Calculations on monoclinic BiMo2O7 (space group P2/c) with DFT-r2SCAN yield an incompressibility of 80 GPa.

Calculations on Mn4O7 (space group R-3) with r2SCAN+U yield an incompressibility of 105 GPa.

Calculations on triclinic LiSc7Al(NH)(NH2)3F20 (space group P1) with DFT-r2SCAN yield an incompressibility of 37 GPa.

Calculations on tetragonal Mg8AlSi7As16 (space group P-4) with DFT-r2SCAN yield an incompressibility of 64 GPa.